Calculated properties

* Ni2RuPt (space group P4/mmm): r2SCAN ε2 at 0.5 eV excluding the intraband (Drude) term 215, ε2 at 0.75 eV excluding the intraband (Drude) term 155, ε2 at 1 eV excluding the intraband (Drude) term 85, ε2 at 1.25 eV excluding the intraband (Drude) term 59, ε2 at 1.5 eV excluding the intraband (Drude) term 46, ε2 at 2 eV excluding the intraband (Drude) term 26
* Cs2Tl2MgBr6 (space group C2/m): r2SCAN+rVV10 nearest-neighbour Mg–Br distance 2.67 angstrom, nearest-neighbour Tl–Br distance 3.17 angstrom, nearest-neighbour Cs–Br distance 3.53 angstrom
* Ca2GeN2 (space group Cmce): r2SCAN 4s orbital population per Ge atom (occupied states) 1.3, occupied Ge 4s band centre relative to EF -9.05 eV, 4p orbital population per Ge atom (occupied states) 2.1, occupied Ge 4p band centre relative to EF -3.67 eV, 2p orbital population per N atom (occupied states) 4.6, occupied N 2p band centre relative to EF -2.62 eV
* Ag6PdF12 (space group R-3): HSE06 size of the largest magnetic moment inside any silver atomic sphere 0.24 μ_B, size of the largest magnetic moment inside any palladium atomic sphere 0.11 μ_B, size of the largest magnetic moment inside any fluorine atomic sphere 0.10 μ_B
* Tl5InCl6 (space group C2/m): r2SCAN+rVV10 6s orbital population per Tl atom (occupied states) 1.9, occupied Tl 6s band centre relative to the VBM -3.96 eV, 6p orbital population per Tl atom (occupied states) 0.8, 5s orbital population per In atom (occupied states) 1.9, occupied In 5s band centre relative to the VBM -2.21 eV, 5p orbital population per In atom (occupied states) 0.8
* BaPTe3 (space group P21/c): r2SCAN+rVV10 effective mass of conduction electrons along a direction inclined 7° to the reciprocal lattice vector a* 0.49 m0, me*[010] 0.59 m0, effective mass of electrons at an angle of 7° to the crystallographic c axis 1.2 m0
* Zn2Ge2AsP3 (space group C2): r2SCAN magnitude of CQ(Ge) 1.72 MHz, highest zero-field quadrupole resonance frequency of the Ge nuclei 0.282 MHz, EFG tensor eigenvalue Vzz for As -18.8 ×10²¹ V/m², electric field gradient asymmetry η at the arsenic nucleus 0.70, magnitude of CQ(As) 142 MHz, highest zero-field quadrupole resonance frequency of the As nuclei 76.3 MHz
* MnAs2O6 (space group P-31m): r2SCAN+U shifted to the HSE06 gap direct absorption edge (α = 1 μm⁻¹) 4.46 eV, computed absorption onset energy minus bandgap 0.74 eV, direct absorption edge (α = 10 μm⁻¹) 5.39 eV, direct optical absorption coefficient α at λ = 589 nm 0.00 per μm, ideal solar conversion efficiency of a 0.5 micron thick PV cell without phonon-assisted absorption 0.0 %
* Li3Cu2FeO6 (space group C2/m): r2SCAN+U CBM effective mass 3.20 m0
* BaGaN (space group Cmcm): r2SCAN average volume per atom 22.7 Å³/atom
* Pd2Pt4Ag (space group C2/m): r2SCAN Pd 4d PDOS at EF (states/eV/Pd atom) 1.40, Pt 5d PDOS at EF (states/eV/Pt atom) 1.57, Ag 4d PDOS at EF (states/eV/Ag atom) 0.21
* CaGdCuTe3 (space group Cmcm): r2SCAN+rVV10 formation energy relative to the convex hull 15 meV/atom, crystal binding energy relative to isolated atoms 4.35 eV atom⁻¹, theoretical density 6.27 g cm⁻³, formation energy with SOC -1.322 eV atom⁻¹